Crystal & Symmetry & Case & Method & Remark & Result & expt. \\
\hline
NiAs-type PtSb & #194 & - & PBEsol & - & mass per unit volume 12.77 g/cc; average nearest-neighbor distance 2.750 Å; a-axis length 4.174 Å; c-axis length 5.461 Å; mean bond length between the Sb site and its 6 nearest neighbours 2.770 Å & a = 4.13, c = 5.483 Å (NiAs type) \\
ordered CuI$_{0.25}$Cl$_{0.75}$ & #215 & - & PBE & - & hole eff. mass (directional harmonic avg.) 0.683 mₑ; G$_{VRH}$ 11.62 GPa; E$_{Hill}$ 32.12 GPa; highest Gamma-point phonon wavenumber of the calculated cell 207.4 cm-1; energy of mixing ΔE$_{mix}$ (reference states: CuI and CuCl, both in space group F$\bar{4}$3m) 16.13 meV atom⁻¹; isotropic Poisson ratio (VRH) 0.382 & - \\
hexagonal titanium diboride & - & at 4.5 GPa & PBEsol & doubtful & ρ(300 K) 6 μΩ·cm & TiB2 (P6/mmm) at ambient pressure: resistivity = 6.7 μΩ cm (single crystal, 298 K, 16.5 and 90 deg to growth axis) \\
Na & P63/mmc & - & LDA & - & average DOS within approximately ±0.4 eV of the Fermi level 0.446 states/eV per atom & - \\